Calculated properties

crystal  space group  system  functional  remark  result
FeMnPt₆  P4/mmm  -  PET-OMat-S (machine-learned potential)  -  G_Hill 77.68 GPa; VRH-averaged elastic modulus E 205.6 GPa; elastic stiffness constant C11 263.6 GPa; elastic stiffness constant C12 160.4 GPa; elastic stiffness constant C13 159.5 GPa; elastic stiffness constant C33 262.3 GPa
HfN₂W  P6̄m2  -  LAK  -  calculated VBM–CBM gap 0.00 eV
ordered Ag₃CrO₄Br₀.₅Cl₀.₅  P4mm  -3% uniaxial deformation along [100], cell otherwise fixed  DFT (LDA)  -  calculated minimum direct band gap 1.023 eV
Al₂Cu₂Ni  R3m  -  SevenNet-l3i5 (machine-learned potential)  without LO-TO splitting  highest phonon wavenumber at q = 0 (without LO–TO splitting) 391 cm⁻¹